compound, symmetry, case, method, remark, number of unpaired spins in charge state +1, number of unpaired spins in charge state 0, number of unpaired spins in charge state -1, Si local moment for q = +1 (PAW sphere) [Bohr magnetons], Si local moment for q = 0 (PAW sphere) [Bohr magnetons]
ordered Ga0.25Al0.75P, P-43m, "silicon substituting for phosphorus, alloy with ordered site occupancies", r2SCAN meta-GGA, the spin is unsure, 2, 1, 0.0, 0.30, 0.16